DFT results

Crystal	Space group	Method	net magnetic moment μ [μB per atom]
monoclinic IrRhBi2Ra4O10	C2	r2SCAN	0.00
orthorhombic ordered Mg0.25Cd0.75S	Pmn21	r2SCAN+rVV10	0.00
monoclinic ordered GeSe0.2S0.8	C2/m	r2SCAN	0.00
trigonal Mo4Ga3Te11	P321	r2SCAN+rVV10	0.00